First-principles data

4H-SiC (space group P63mc), Ca on C's site, 4H polytype, hexagonal (h) C site, charge +3, 1 unpaired electron, Ca relaxed off the site by r2SCAN (remark: rough, as its electronic state depends on the k-points) -> interatomic distance from Ca to each of its 2 nearest Si among the neighbours of Ca and of its original site 2.42 Å, Ca–Si stretching force constant for the 2 nearest Si atoms among the neighbors of Ca and of its initial site 11.4 eV/Å², interatomic distance from Ca to each of its 2 nearest C among the neighbours of Ca and of its original site 2.51 Å, Ca–C stretching force constant for the 2 nearest C atoms among the neighbors of Ca and of its initial site 2.4 eV/Å², d(Ca–C) for the 3rd–4th closest C atoms among the neighbours of Ca and of its original site 2.55 Å, Ca–C stretching force constant for the 3rd to 4th nearest C among the neighbors of Ca and of its initial site 1.9 eV/Å²